Calculated properties

- Sn-substituted Ruddlesden-Popper Sr₅Ti₄O₁₃ (2 Sn on Ti sites per 2 f.u.), lowest arrangement found, stress-free, space group Cc, the ideal Ruddlesden-Popper cell's axes a ≤ b: DFT-LDA (remark: the same calculation in r2SCAN+rVV10 missed its lab check; functionals disagree on whether it's polar; the cell is polar, so this may be a frozen ferroelectric's response) soft TO mode frequency for E ∥ a 85 1/cm, soft-mode frequency along the b axis 85 1/cm, ω_soft (E ∥ c) 239 1/cm, soft-mode fraction of the ionic dielectric constant along a 0.11, proportion of the ionic dielectric response along b arising from the soft phonon 0.11, relative contribution of the soft mode to the lattice dielectric constant along c 0.19